{"compound": "La4CoInSb", "space_group": "No. 63", "method": "r²SCAN", "elastic constant C11 [GPa]": 92.1, "elastic constant C12 [GPa]": 29.1, "elastic constant C13 [GPa]": 35.0, "elastic constant C22 [GPa]": 96.1, "elastic constant C23 [GPa]": 28.9, "elastic constant C33 [GPa]": 91.6}
{"compound": "LaRhPdSn2", "space_group": "No. 11", "method": "r²SCAN", "elastic constant C11 [GPa]": 158, "elastic constant C12 [GPa]": 73.7, "elastic constant C13 [GPa]": 102, "elastic constant C22 [GPa]": 147, "elastic constant C23 [GPa]": 98.1, "elastic constant C33 [GPa]": 139}